Compound & Symmetry & Case & Method & Remark & Result \\
\hline
3R-MoS$_{2}$ & #160 & point defect Pt$_{Mo}$ & HSE06 & spin-orbit coupling matters here, and is left out; less sure for a partly filled d or f shell; a charge may not be stable & (1−/2−) thermodynamic transition level above the valence band edge 1.10 eV; (1−/2−) thermodynamic transition level below the conduction band edge 0.19 eV \\
HfO$_{4}$Zr & #7 & point defect N$_{i}$, total magnetization (μB): 1 for q = +4, 0 for q = +3, metastable minimum for q = +3 & r²SCAN & one charge is never the lowest (negative U); one charge would lose its carrier to a band; the host itself traps this carrier about as well; this method missed its lab check & (4+/3+) thermodynamic transition level above the valence band edge -0.18 eV; (4+/3+) thermodynamic transition level below the conduction band edge 4.65 eV \\